First-principles data

Co (cobalt) (No. 225), (111) surface, 4.0 Å film / PBEsol / N(E) within ~0.2 eV of EF: 0.770 states/eV per atom / spin polarization near the Fermi level: -58.94 % / maximum local spin moment: 1.752 μ_B
ordered Ga0.5Al0.5P0.5Sb0.5 (No. 160) / PBE / N(E) within ~0.2 eV of EF: 0.030 states/eV per atom
SnSb (tin antimonide), (100) surface slab, about 15 Å thick, with Pb for the outermost Sn / PBEsol / N(E) within ~0.2 eV of EF: 0.448 states/eV per atom
S2Se3Sn3Te (No. 8) / PBE+D3(BJ) (remark: doubtful) / N(E) within ~0.2 eV of EF: 0.096 states/eV per atom
NaTh3 (Pm-3m), (111) surface, 8.6 Å film / r²SCAN / N(E) within ~0.2 eV of EF: 1.764 states/eV per atom
Ru (ruthenium), (0001) surface slab, about 11 Å thick, with Pt for the outermost Ru / LDA (VWN) / N(E) within ~0.2 eV of EF: 0.858 states/eV per atom
B19 PdTi (No. 51) / r²SCAN / N(E) within ~0.2 eV of EF: 1.069 states/eV per atom / average vF: 3.103 10⁵ m/s
CMoNZr (No. 156), (11-20) surface, 7.5 Å film / LDA / N(E) within ~0.2 eV of EF: 0.556 states/eV per atom
InLiO (No. 123) / PBE / N(E) within ~0.2 eV of EF: 0.160 states/eV per atom
NiRuSi4 (No. 123) / PBEsol / N(E) within ~0.2 eV of EF: 0.356 states/eV per atom / isotropic shear modulus μ (Hill approximation): 44.54 GPa / VRH Young's modulus: 122.9 GPa / C11: 213.5 GPa / C12: 132.6 GPa / C13: 157.2 GPa
Al4MoTi (No. 12), (001) surface, 6.0 Å film / PBEsol / N(E) within ~0.2 eV of EF: 0.654 states/eV per atom
Al, (110) film, about 7 Å thick / r²SCAN / N(E) within ~0.2 eV of EF: 0.374 states/eV per atom
Ta2C, (10-10) film, about 8 Å thick / PBEsol / N(E) within ~0.2 eV of EF: 0.822 states/eV per atom
In3Lu (No. 221), (111) surface, 5.2 Å film / PBE (remark: doubtful) / N(E) within ~0.2 eV of EF: 0.795 states/eV per atom
Co2HfSi2 (No. 139) / PBE / N(E) within ~0.2 eV of EF: 0.488 states/eV per atom
Ag2CuSn (No. 31) / r²SCAN / N(E) within ~0.2 eV of EF: 0.262 states/eV per atom
Bi2SiZn (No. 160) / PBE+D4 / N(E) within ~0.2 eV of EF: 0.267 states/eV per atom / average vF: 4.918 10⁵ m/s
ZnSiP2 (R3m) / PBEsol / N(E) within ~0.2 eV of EF: 0.146 states/eV per atom
CoAuSb4 (P2/m), (110) surface, 6.3 Å film / PBEsol / N(E) within ~0.2 eV of EF: 0.491 states/eV per atom
WC-type molybdenum mononitride (No. 187), (11-20) surface, 5.7 Å film / rev-vdW-DF2 / N(E) within ~0.2 eV of EF: 0.503 states/eV per atom
AuPt (No. 187), (11-20) surface, 7.0 Å film / PBEsol (remark: doubtful) / N(E) within ~0.2 eV of EF: 0.809 states/eV per atom
FeNi (No. 66), (001) surface, 8.7 Å film / RPBE / N(E) within ~0.2 eV of EF: 0.966 states/eV per atom / spin polarization near the Fermi level: -71.64 % / maximum local spin moment: 3.078 μ_B
Ag, (0001) film, about 7 Å thick / WC+SOC / N(E) within ~0.2 eV of EF: 0.300 states/eV per atom
CCoMnTe (No. 31), (100) surface, 4.4 Å film / PBEsol / N(E) within ~0.2 eV of EF: 0.830 states/eV per atom / spin polarization near the Fermi level: 3.99 % / maximum local spin moment: 1.950 μ_B